Computed values

[GGA-PBEsol] RuNi2Cu2 in C2/m, (001) surface, 8.1 Å film: surface energy γ = 2.10 J/m²
[revPBE] monoclinic AuSe (gold monoselenide) in C2/m, (0 1 0) face, 3.7 Å film (remark: doubtful: it includes the strain energy of another functional's geometry): surface energy γ = 0.73 J/m²
[revTPSS] tetragonal ordered InP₀.₄As₀.₄Sb₀.₂(1 0 0) slab in I-4m2, 4.3 Å film (remark: doubtful: it includes the strain energy of another functional's geometry): surface energy γ = 0.40 J/m²
[MEAM (force field)] cubic CoTi(1 1 0) slab in Pm-3m, 6.2 Å film: surface energy γ = 2.86 J/m²
[GGA-PBE] WRuO4 in Cmmm, (100) surface, 13.5 Å film (remark: doubtful: it includes the strain energy of another functional's geometry): surface energy γ = 1.21 J/m²
[GGA-PBE] HfNbC2 in R-3m, (11-20) surface, 6.4 Å film: surface energy γ = 3.27 J/m²
[EAM (force field)] orthorhombic Fe₃Co(1 0 0) slab in Pmma, 4.0 Å film: surface energy γ = 1.60 J/m²
[r²SCAN] monoclinic Pt₃NiSi₄(0 1 0) slab in P2₁/m, 7.1 Å film: surface energy γ = 1.64 J/m²
[r²SCAN] cubic SrB₆ (strontium hexaboride) in Pm-3m, (1 1 0) face, 14.8 Å film: surface energy γ = 3.04 J/m²
[GGA-PBEsol] HgZnTe2 in P3m1, (11-20) surface, 9.0 Å film (remark: doubtful: it includes the strain energy of another functional's geometry): surface energy γ = 0.18 J/m²
[GGA-PBEsol] trigonal PtSeTe(10-10) slab in P-3m1, 6.8 Å film: surface energy γ = 0.54 J/m²
[r2SCAN+D3(BJ)] orthorhombic RbTlTe(0 1 0) slab in Pnma, 10.2 Å film (remark: doubtful: it includes the strain energy of another functional's geometry): surface energy γ = 0.28 J/m²
[MACE-MPA-0 (machine-learned potential)] wurtzite gallium(III) arsenide(11-20) slab, 4.1 Å film: surface energy γ = 0.51 J/m² [lab value: GaAs (zinc-blende, F-43m): surface energy = 0.86 J/m² ((110) face)]
[GGA-PBEsol] trigonal AuCuSn₂(10-10) slab in P-3m1, 7.3 Å film: surface energy γ = 0.86 J/m²
[r2SCAN+rVV10] α-gallium(III) oxide(0001) slab, 6.7 Å film (remark: doubtful: it includes the strain energy of another functional's geometry): surface energy γ = 1.41 J/m²
[GGA-PBEsol] baddeleyite-type TiO2 in P21/c, (010) surface, 7.3 Å film: surface energy γ = 1.94 J/m² [lab value: TiO2 (rutile, P42/mnm): mean surface energy = 2.2 J/m² (calorimetry)]
[rev-vdW-DF2] HfTiN2 in P4/nmm, (100) surface, 6.3 Å film (remark: doubtful: it includes the strain energy of another functional's geometry): surface energy γ = 3.10 J/m²
[WC] tetragonal ZrGa₃(1 0 0) slab in I4/mmm, 7.8 Å film (remark: doubtful: it includes the strain energy of another functional's geometry): surface energy γ = 1.69 J/m²
[PET-MAD-S 1.6 (machine-learned potential)] scheelite-type CaZnF₄(0 0 1) slab, 11.2 Å film: surface energy γ = 0.62 J/m²
[PET-OMAD-S (machine-learned potential)] rhombohedral IrCu(11-20) slab in R-3m, 8.0 Å film: surface energy γ = 2.60 J/m²
[LDA] Sc2Ni2Sn in P4/mbm, (100) surface, 3.5 Å film: surface energy γ = 1.94 J/m²
[GGA-PBEsol] monoclinic PtCu₂Al₂(0 0 1) slab in C2/m, 4.5 Å film (remark: doubtful: it includes the strain energy of another functional's geometry): surface energy γ = 1.73 J/m²
[LDA] MnP-type chromium monophosphide(0 0 1) slab, 11.8 Å film (remark: doubtful: it includes the strain energy of another functional's geometry): surface energy γ = 2.93 J/m²
[GGA-PBEsol] wurtzite CdTe in P63mc, (10-10) surface, 15.9 Å film: surface energy γ = 0.24 J/m²